Calculated properties

Ag2MgSiSe3S in #8
functional: DFT (r2SCAN)
energy offset between the first and second valence bands: 0.09 eV

YOBr in R-3m
functional: r²SCAN+rVV10
energy offset between the first and second valence bands: 0.00 eV

LiPdF5 in #15
functional: DFT (r2SCAN)
energy offset between the first and second valence bands: 0.00 eV

C14H15N3O5S2 in P1
functional: r²SCAN+rVV10
energy offset between the first and second valence bands: 0.02 eV

RbK2IF8 in I-4m2
functional: DFT (r2SCAN)
energy offset between the first and second valence bands: 0.74 eV

GaAl3O6 in P-1
functional: DFT (r2SCAN)
energy offset between the first and second valence bands: 0.34 eV

KNaSmNbO5 in #129
functional: DFT (r2SCAN)
energy offset between the first and second valence bands: 0.40 eV

CsCu5Se3 in #51
functional: DFT (r2SCAN)
energy offset between the first and second valence bands: 0.06 eV

ordered Rb0.5K1.5S in #115
functional: r²SCAN+rVV10
energy offset between the first and second valence bands: 0.00 eV

Fr2Cu2HfSe4 in #21
functional: r²SCAN+rVV10
energy offset between the first and second valence bands: 0.00 eV

PaOSI in #160
functional: r²SCAN+rVV10
energy offset between the first and second valence bands: 0.00 eV

CdO in P42/mnm
functional: DFT (r2SCAN)
energy offset between the first and second valence bands: 0.11 eV